Calculated properties

At the r2SCAN level, AlB2P2Sb (P3m1, No. 156) shows an effective mass of electrons of 0.36 mₑ.
According to PBEsol, MnFe2Co (I4/mmm) (remark: doubtful) has a net magnetization of 0.5 μ_B/atom.